NaLi2PuBr6 (space group R3) | r²SCAN+rVV10 | formation energy from the elements: -1.80 eV atom⁻¹
NbVCu<sub>2</sub>Ge<sub>4</sub> (space group No. 99) | r²SCAN | formation energy from the elements: -0.19 eV atom⁻¹